With HSE06 on r2SCAN geometries, we obtain for a knocked-on nitrogen atom in AlN in P6₃mc, #186 (wurtzite structure, bonded to 4 Al, 192-atom cell at 0 K, kicked along [0.45 -1 0.55 0.56], 32° from pointing at a bonded neighbour, on a line that passes 1.0 Å from the Al atom 1.6 Å ahead, one trajectory after a recoil of 22.6 eV) (remark: not checked against measurements) a stored energy of the relaxed damage of 9.24 eV.
Calculations on a knocked-on silicon atom in CSi in P6₃mc, #186 (4H polytype, on one of the polytype's inequivalent sites, bonded to 4 C, 192-atom cell at 0 K, kicked along [0.83 -1 0.17 -0.06], 51° from pointing at a bonded neighbour, on a line that passes 0.6 Å from the C atom 3.6 Å ahead, one trajectory after a recoil of 51.4 eV) with RPBE on r2SCAN geometries (remark: not checked against measurements) yield a stored energy of the relaxed damage of 9.87 eV.
With HSE06 on r2SCAN geometries, we obtain for a recoiling As atom in GaAs in F-43m (bonded to 4 Ga, 144-atom cell at 0 K, kicked along [1 0.08 0.09], 55° from pointing at a bonded neighbour, on a line that passes 1.5 Å from the Ga atom 4.5 Å ahead, one trajectory after a recoil of 14.3 eV) (remark: not checked against measurements) a stored energy of the relaxed damage of 7.29 eV.
With PBEsol on r2SCAN geometries, we obtain for a recoiling Ge atom in Ge in Fd-3m (bonded to 4 Ge, 144-atom cell at 0 K, kicked along [-1 -0.48 0.9], 16° from pointing at a bonded neighbour, on a line that passes 0.7 Å from the Ge atom 2.4 Å ahead, one trajectory after a recoil of 13.1 eV) (remark: not checked against measurements) a stored energy of the relaxed damage of 4.63 eV.
Calculations on a recoiling N atom in Si3N4 (β-Si3N4 structure, off the threefold axes, bonded to 3 Si, 182-atom cell at 0 K, kicked along [-0.28 -0.4 0.68 1], 27° from pointing at a bonded neighbour, on a line that passes 0.5 Å from the N atom 2.8 Å ahead, one trajectory after a recoil of 27.1 eV) with HSE06 on r2SCAN geometries (remark: not checked against measurements) yield a stored energy of the relaxed damage of 9.99 eV.
With PBEsol on r2SCAN geometries, we obtain for a knocked-on carbon atom in C in Fd3̄m, #227 (bonded to 4 C, 184-atom cell at 0 K, kicked along [-1 -0.52 -0.09], 43° from pointing at a bonded neighbour, on a line that passes 0.8 Å from the C atom 2.4 Å ahead, one trajectory after a recoil of 39.1 eV) (remark: not checked against measurements) a stored energy of the relaxed damage of 11.19 eV.
Calculations on a knocked-on oxygen atom in O₂Si (α-quartz structure, bonded to 2 Si, 180-atom cell at 0 K, kicked along [-0.02 0.02 0.01 -1], 43° from pointing at a bonded neighbour, on a line that passes 1.1 Å from the Si atom 1.2 Å ahead, one trajectory after a recoil of 22.6 eV) with PBEsol on r2SCAN geometries (remark: not checked against measurements) yield a stored energy of the relaxed damage of 8.73 eV.
Calculations on a knocked-on silicon atom in GeSi in F4̄3m, #216 (bonded to 4 Ge, 144-atom cell at 0 K, kicked along [0.27 -0.77 1], 48° from pointing at a bonded neighbour, on a line that passes 1.0 Å from the Si atom 3.8 Å ahead, one trajectory after a recoil of 11.9 eV) with RPBE on r2SCAN geometries (remark: not checked against measurements) yield a stored energy of the relaxed damage of 5.64 eV.
Calculations on a knocked-on oxygen atom in Al₂O₃ (corundum structure, bonded to 4 Al, 190-atom cell at 0 K, kicked about 3° off [-1010], 48° from pointing at a bonded neighbour, on a line that passes 0.1 Å from the O atom 2.5 Å ahead, one trajectory after a recoil of 22.6 eV) with HSE06 on r2SCAN geometries (remark: not checked against measurements) yield a stored energy of the relaxed damage of 11.04 eV.
Calculations on a knocked-on oxygen atom in HfO₂ (monoclinic baddeleyite structure, axes a < b < c, β = 99°, bonded to 4 Hf, 192-atom cell at 0 K, kicked along [0.17 -1 0.28], 30° from pointing at a bonded neighbour, on a line that passes 1.1 Å from the Hf atom 1.9 Å ahead, one trajectory after a recoil of 35.7 eV) with HSE06 on r2SCAN geometries (remark: not checked against measurements) yield a stored energy of the relaxed damage of 5.73 eV.
With RPBE on r2SCAN geometries, we obtain for a knocked-on magnesium atom in MgO in Fm3̄m, #225 (bonded to 6 O, 184-atom cell at 0 K, kicked along [-1 -0.15 0.14], 12° from pointing at a bonded neighbour, on a line that passes 0.4 Å from the O atom 2.0 Å ahead, one trajectory after a recoil of 81 eV) (remark: not checked against measurements) a stored energy of the relaxed damage of 9.70 eV.
Calculations on a recoiling N atom in Si2N2O (sinoite structure, axes c < b < a, bonded to 3 Si, 200-atom cell at 0 K, kicked along [0.34 0.45 -1], 51° from pointing at a bonded neighbour, on a line that passes 1.3 Å from the Si atom 1.1 Å ahead, one trajectory after a recoil of 17.2 eV) with PBEsol on r2SCAN geometries (remark: not checked against measurements) yield a stored energy of the relaxed damage of 9.09 eV.